Task: estimate the PET-OMAD-S (machine-learned potential) result for Cs3K3Bi2 (space group P3m1).
Answer: Hill shear modulus 5.12 GPa, Hill-averaged Young's modulus 13.02 GPa, C11 17.84 GPa, C12 7.72 GPa, C13 4.06 GPa and C33 18.80 GPa

Task: estimate the PET-OMAD-S (machine-learned potential) result for BaCaCdSb2 (space group Cmc21).
Answer: Hill shear modulus 22.57 GPa, Hill-averaged Young's modulus 55.87 GPa, Voigt-Reuss-Hill Poisson ratio ν_VRH 0.238, longitudinal acoustic velocity (polycrystalline average) 3.441 km/s, polycrystalline transverse sound velocity 2.019 km/s and Debye temperature derived from elastic moduli 209.9 K

Q: What does MACE-MPA-0 (machine-learned potential) give for PbSn4O9 (space group C2) (remark: doubtful: the cell is unstable against strain in DFT)?
A: The Hill shear modulus is 19.85 GPa, the Hill-averaged Young's modulus is 54.75 GPa, the Voigt-Reuss-Hill Poisson ratio ν_VRH is 0.379, the longitudinal acoustic velocity (polycrystalline average) is 4.091 km/s, the polycrystalline transverse sound velocity is 1.806 km/s and the Debye temperature derived from elastic moduli is 240.4 K.

Task: estimate the PET-OMat-S (machine-learned potential) result for CaRuC (space group P4/nmm).
Answer: Hill shear modulus 30.68 GPa, Hill-averaged Young's modulus 77.54 GPa, C11 159.1 GPa, C12 51.27 GPa, C13 23.34 GPa and C33 54.88 GPa